PET-MAD-S 1.6 (machine-learned potential) run on YRuAl11 [C2/m], Sr substituting for Y, 1 in 4 finished: substitution energy = 0.69 eV
DFT-HSE06 run on Hf₅Mo₅Ge₆ [#150], bismuth at the germanium position (next to 2 Ge, 5 Hf and 4 Mo), 1 in every 12 substituted (remark: doubtful: it includes the strain energy of another functional's geometry) finished: substitution energy = 2.50 eV
DFT (LDA) run on tetragonal scheelite BiVO4 [I41/a], Mn substituting for V, 1 in 4 (remark: doubtful: it includes the strain energy of another functional's geometry) finished: substitution energy = 3.61 eV
DFT-r2SCAN run on PtSbSe [P213], In substituting for Sb, 1 in 16 (remark: doubtful) finished: substitution energy = -0.61 eV
SevenNet-l3i5 (machine-learned potential) run on Cs₃GaP₂ [#14], silicon at the gallium position (site 1 of 2), 1 in every 8 substituted finished: substitution energy = -0.11 eV
PET-OMAD-S (machine-learned potential) run on Hf₂Si [#140], tungsten at the hafnium position, 1 in every 16 substituted finished: substitution energy = 0.94 eV
DFT-PBEsol run on Ba2TiO4 [P21/c], Hf substituting for Ti, 1 in 4 (remark: doubtful: two programs disagree under PBEsol) finished: substitution energy = 0.34 eV
r²SCAN+D3(BJ)+SOC run on Cu₂HgGeS₂Se₂ [#5], bismuth at the selenium position, 1 in every 8 substituted (remark: doubtful: it includes the strain energy of another functional's geometry) finished: substitution energy = 1.64 eV
DFT-r2SCAN run on NbCr₄Ga [#216], tin at the gallium position, 1 in every 4 substituted finished: substitution energy = 0.28 eV
DFT-PBEsol run on MgZrIn₆ [#123], silver at the magnesium position, 1 in every 4 substituted finished: substitution energy = 0.61 eV
r²SCAN+D3(BJ) run on 6R-TaSe₂, copper at the tantalum position (site 1 of 2), 1 in every 8 substituted finished: substitution energy = 2.79 eV
r²SCAN+rVV10 run on ScAg3As2O8 [C2/m], S substituting for O (site 1 of 3), 1 in 16 finished: substitution energy = 2.77 eV
DFT-PBEsol run on rhombohedral LaGaO₃, yttrium at the lanthanum position, 1 in every 6 substituted finished: substitution energy = 0.21 eV
DFT-PBEsol run on Nb₃In [#123], mercury at the indium position, 1 in every 8 substituted finished: substitution energy = 0.23 eV
PBEsol+D3 run on Ag2GeSiTe4 [Fmm2], In substituting for Ge, 1 in 4 (remark: doubtful: it includes the strain energy of another functional's geometry) finished: substitution energy = -0.51 eV
MACE-MPA-0 (machine-learned potential) run on NbFeIrNi [#47], palladium at the nickel position, 1 in every 8 substituted finished: substitution energy = 0.18 eV
DFT-HSE06 run on MnFe₂Ni₂ [#166], ruthenium at the iron position, 1 in every 14 substituted (remark: doubtful: it includes the strain energy of another functional's geometry) finished: substitution energy = 0.49 eV
PET-OMat-S (machine-learned potential) run on Mg₄AuCu [#97], manganese at the copper position, 1 in every 4 substituted finished: substitution energy = 0.99 eV
DFT-PBEsol run on AlB2-type TiB2 [P6/mmm], F substituting for B, 1 in 16 finished: substitution energy = 3.72 eV
DFT-PBEsol run on chalcopyrite CuGaSe₂, molybdenum at the gallium position, 1 in every 8 substituted finished: substitution energy = 2.53 eV
MACE-MPA-0 (machine-learned potential) run on Ta₂Mo₃CrC₆ [#156], boron at the carbon position (site 1 of 6), 1 in every 24 substituted finished: substitution energy = 0.42 eV
SevenNet-0 (machine-learned potential) run on WMo₃S₂Se₆ [#25], vanadium at the molybdenum position (site 2 of 3), 1 in every 6 substituted (remark: doubtful: it includes the strain energy of another functional's geometry) finished: substitution energy = 0.22 eV
r²SCAN-L run on Ag5Al3 [P-4m2], Ga substituting for Al (next to 8 Ag and 4 Al), 1 in 12 (remark: doubtful: it includes the strain energy of another functional's geometry) finished: substitution energy = 0.15 eV
DFT (LDA) run on Mn5Si3-type Zr5Si3 [P63/mcm], Zn substituting for Si, 1 in 12 (remark: doubtful: it includes the strain energy of another functional's geometry) finished: substitution energy = 1.90 eV
DFT-PBEsol run on ordered InP₀.₇₅Sb₀.₂₅ [#1], tin at the indium position (site 1 of 8), 1 in every 16 substituted finished: substitution energy = 0.80 eV
MACE-MPA-0 (machine-learned potential) run on SnSb2Te4 [R-3m], Hf substituting for Sb, 1 in 8 (remark: doubtful: it includes the strain energy of another functional's geometry) finished: substitution energy = -1.31 eV
DFT-r2SCAN run on ordered Cd₀.₄Zn₀.₆Te [#8], copper at the cadmium position (site 2 of 2), 1 in every 6 substituted finished: substitution energy = 1.36 eV
AM05 run on cubic ZnTe, rhenium at the zinc position, 1 in every 16 substituted (remark: doubtful: it includes the strain energy of another functional's geometry) finished: substitution energy = 4.77 eV
DFT-HSE06 run on Ta₂NbN₃ [#194], titanium at the tantalum position, 1 in every 16 substituted finished: substitution energy = -0.99 eV
DFT-HSE06 run on TiCr₂ [#227], hafnium at the chromium position, 1 in every 16 substituted finished: substitution energy = 0.99 eV
DFT-r2SCAN run on MgMn₄O₈ [#5], nitrogen at the oxygen position (site 4 of 4), 1 in every 16 substituted (remark: doubtful: it includes the strain energy of another functional's geometry) finished: substitution energy = 3.98 eV
DFT-PBEsol run on HfZrCS [#164], tellurium at the sulfur position, 1 in every 8 substituted finished: substitution energy = 2.81 eV